DFT results

compound; system; method; remark; shortest bond length Cl-W (to the surface) [Å]; longest bond length Cl-W (to the surface) [Å]; height above the adsorbate-free surface's top heavy atom [Å]
bare W(110); Cl atom (bonded to 3 W of the surface) of the adsorbed product of the step MoOCl4 → MoOCl3* + Cl*, coverage 0.88 per nm²; r2SCAN+rVV10; "not fully relaxed in its magnetic state; the product may have lower forms"; 2.49; 2.61; 1.9